Calculated properties

According to r2SCAN with HSE06 band edges, a substitutional Nd impurity at the Ca site in CaZn(CO3)2 (R-3, rhombohedral) (remark: 4f levels left out) has an E(-/+) - E_VBM of 5.06 eV and an E_CBM - E(-/+) of 1.12 eV.
According to DFT-HSE06, the (110) surface of Al2TeSe4 (I4/m) (ending in half a plane of Te over Se, from the bulk band edges) has an IP of 5.66 eV.
According to DFT-r2SCAN, the (001) surface of RbGd2CuS4 (Cmcm) (ending in half a plane of RbCuS over S) has a sphere-integrated magnetisation of the outermost gadolinium atoms of 6.95 μ_B.
According to DFT-HSE06, a substitutional N impurity at the O site in Ge(SeO3)2 (P2_1/c, monoclinic) (site 4e at 0.28 0.16 0.98) has an E(-/0) - E_VBM of 2.51 eV and an E_CBM - E(-/0) of 3.32 eV.
According to r2SCAN with HSE06 band edges, a substitutional N impurity at the O site in Hf3GeO8 (P-43m, cubic) (site 4e at 0.2 0.2 0.2, in the growth that favours it most) (remark: further charges may be stable) has a formation energy for EF in the middle of the band gap of 1.80 eV.
At the DFT-r2SCAN level, the (112) facet of DyPS4 (I4_1/acd, tetragonal) (outermost layer S, subsurface half a layer of S and S, from the bulk band edges) (remark: 4f levels left out) shows an IP of 6.84 eV.
At the DD-RSH-CAM level, an O vacancy defect in Bi2Al4O9 (Pbam, orthorhombic) (site 4g at 0.14 0.07 0) (remark: further charges may be stable) shows an E(+/2+) - E_VBM of 3.30 eV, an E_CBM - E(+/2+) of 1.92 eV, an E(0/+) - E_VBM of 3.50 eV and an E_CBM - E(0/+) of 1.72 eV.
According to DFT-r2SCAN, the (001) facet of Rh2WO6 (P4_2/mnm, tetragonal) (outermost layer Rh, subsurface 2 O) has an azimuthally averaged tensile surface stress of -0.1 N/m.
At the r2SCAN with HSE06 band edges level, a substitutional F impurity at the S site in ordered CuIn0.5Al0.5S2 (I-4, tetragonal) shows a number of unpaired electrons in the +1 charge state of 0.00, a number of unpaired electrons in the 0 charge state of 1 and a number of unpaired electrons in the -1 charge state of 0.00.
At the r2SCAN+rVV10 with HSE06 band edges level, a substitutional O impurity at the As site in Ca4As3 (Pbam, orthorhombic) (site 4g at 0.14 0.86 0) (remark: further charges may be stable) shows an E(0/+) - E_VBM of 0.90 eV and an E_CBM - E(0/+) of 0.22 eV.
According to r2SCAN+rVV10 with HSE06 band edges, a substitutional Al impurity at the Mg site in Mg3TeSe2 (Cc, monoclinic) (site 4a at 0.03 0.41 0.02) (remark: further charges may be stable) has a number of unpaired electrons in the +1 charge state of 0.00 and a number of unpaired electrons in the 0 charge state of 1.
At the r2SCAN with HSE06 band edges level, N on the Al site in Al5C3N (P6_3mc, hexagonal) (site 2b at 1/3 2/3 0.89, in the growth that favours it most) (remark: further charges may be stable) shows a formation energy E_f of the defect with charge 0 for a Fermi level at the top of the valence band of 5.08 eV, a formation energy E_f of the defect with charge -1 for a Fermi level at the top of the valence band of 6.54 eV and a formation energy E_f of the defect with charge -2 for a Fermi level at the top of the valence band of 8.09 eV.
At the DFT-r2SCAN level, the (20-1) facet of LiDyP4O12 (C2/c, monoclinic) (outermost layer O, subsurface O and P) shows a Δz of surface O (positive away from the slab center) of 0.13 angstrom.
According to r2SCAN with HSE06 band edges, a La interstitial in orthorhombic LaScO3 (remark: further charges may be stable) has a number of unpaired electrons in the +3 charge state of 0.00, a number of unpaired electrons in the +2 charge state of 1, a number of unpaired electrons in the +1 charge state of 2 and a number of unpaired electrons in the -1 charge state of 0.00.
At the r2SCAN+U level, the (010) facet of BaTi8O16 (P-1, triclinic) (outermost layer half a layer of Ba, subsurface 2 O) shows a surface energy γ of 0.81 J m-2.
At the DFT-HSE06 level, the (010) surface of Ba3SnP3 (P21/c) (ending in Sn over P, from the bulk band edges) shows an electron affinity of 2.37 eV.
According to DFT-r2SCAN, a neutral Rh vacancy defect in post-perovskite CaRhO3 (Rh-rich) has a formation enthalpy of 4.63 eV.
According to r2SCAN+rVV10 with HSE06 band edges, a substitutional C impurity at the P site in CdInPSe (R3m, rhombohedral) (in the growth that favours it most) has a formation energy for EF in the middle of the band gap of 2.82 eV.
According to DFT-r2SCAN, the (001) surface of KTi2H2F11 (P-1) (ending in F over K) has a Δz of surface F (positive away from the slab center) of -0.16 angstrom.
According to r2SCAN+rVV10, a randomly substituted solid solution of Sn0.63Hf0.37Se2 (P-3m1, trigonal) has a ΔHf of -0.81 eV/atom.
According to r2SCAN+rVV10, the (103) facet of AgCuCdGeSe4 (I-4, tetragonal) (outermost layer Se, subsurface Ge, from the bulk band edges) has an IP of 5.28 eV.
At the DFT-HSE06 level, the (102) facet of YCuOSe (P4/nmm, tetragonal) (outermost layer CuO, subsurface Se, from the bulk band edges) shows an electron affinity of 2.44 eV.
At the DFT-r2SCAN level, the (001) surface of MoSb2O6 (P-1) (ending in 4 O over 4 Sb) shows a Δz of surface O (positive away from the slab center) of 0.03 angstrom.
At the r2SCAN with HSE06 band edges level, an O interstitial in α-ZnSO4 (remark: By its imaginary polar vibration the perfect crystal would distort at 0 K, and these numbers are for the undistorted form) shows an E(+/2+) - E_VBM of 0.97 eV, an E_CBM - E(+/2+) of 5.27 eV, an E(0/+) - E_VBM of 1.42 eV, an E_CBM - E(0/+) of 4.81 eV, an E(2-/0) - E_VBM of 3.39 eV and an E_CBM - E(2-/0) of 2.85 eV.
According to DFT-r2SCAN, a randomly substituted solid solution of Cu2HgSiSe2.5S1.5 (Pmn2_1, orthorhombic) has a volume of 21.2 Å^3/atom.
According to DFT-r2SCAN, the (001) facet of TaNb2Mo3 (P4/mmm, tetragonal) (outermost layer Mo, subsurface Ta and, on the other side, outermost layer Nb, subsurface Mo and Nb) has a mean E_surf of 3.41 J m-2 and a mean tensile surface stress τ (in-plane average) of 1.8 N/m.
At the DFT-r2SCAN level, the (10-1) facet of CuNb3O8 (P2_1/c, monoclinic) (outermost layer 4 O, subsurface Nb) shows a surface energy γ of 0.88 J m-2.
According to DFT-r2SCAN, Sc6As5Te (C2/m, monoclinic) has a volume of 21.3 Å^3/atom.
According to RPA+ on HSE06's orbitals, Sn migration by the vacancy mechanism in GaN (wurtzite, on Ga's site, paired with a vacancy of Ga, charge -2) (remark: this method missed its lab check) has a migration energy within the (0 0 1) plane of 2.45 eV.
According to DFT-r2SCAN, the (001) surface of La5Ru2 (C2/c) (ending in La over La and La) has an E_vac − EF of 2.62 eV.
At the r2SCAN with HSE06 band edges level, Si on the N site in alpha-Si3N4 (P31c, trigonal) (site 2a at 0 0 0.29) (remark: further charges may be stable) shows a number of unpaired electrons in the +1 charge state of 0.00, a number of unpaired electrons in the 0 charge state of 1 and a number of unpaired electrons in the -1 charge state of 0.00.
According to r2SCAN with HSE06 band edges, interstitial Ag in alpha-quartz SiO2 (P3221) (in the growth that favours it most) (remark: further charges may be stable) has a formation energy for EF in the middle of the band gap of 2.75 eV.